{"formula": "lead zirconate titanate 50/50", "sg": "P4mm", "case": "-1% uniaxial strain parallel to [001]", "xc": "CHGNet 0.3.0+D3(BJ) (machine-learned potential)", "strain energy per atom [meV/atom]": 0.391, "tension-positive uniaxial stress [GPa]": -0.958}
{"formula": "thortveitite-type YPS", "case": "applied [010]–[100] shear of +3.38%", "xc": "SevenNet-l3i5 (machine-learned potential)", "strain energy per atom [meV/atom]": 2.343, "shearing stress [GPa]": 1.654}